Calculated properties

monoclinic HfO2 (P21/c), Ca on Hf's site next to Sn on Hf's site, charge -1, spin 1/2, about C1 symmetry, nucleus: Hf with 7 O at 1.98 to 2.32 Å, 2.09 Å from the atom with the most spin by r2SCAN on HSE06 geometries (remark: this charge is never the stable one; the isotropic part lacks core polarization) → ¹⁷⁷Hf Fermi contact hyperfine interaction -20.7 MHz, dipolar ¹⁷⁷Hf hyperfine coupling constant T (A∥ = a_iso + 2T) 0.98 MHz
α-cristobalite SiO2(101) with 4.9 single silanols per nm², reaction O-H* + SiMe4 → O-SiMe3* + CH4 (first ligand exchange), 1.63 nm² cell by RPBE//r2SCAN+rVV10 (remark: not checked against measurements) → adsorption energy E_ads of the reactant (negative = exothermic) 0.23 eV, ΔE from infinitely separated reactants to infinitely separated products -1.00 eV, net energy change for adsorption plus surface reaction, starting from separated reactants and excluding product desorption -0.90 eV, energy required to desorb the gaseous product -0.10 eV